Ni2Pt4Si3 (Amm2) / DFT-r2SCAN (remark: doubtful: it includes the strain energy of another functional's geometry) / energy of mixing from Pt2Si and Ni2Si in the P-62m structure: 11.40 meV/atom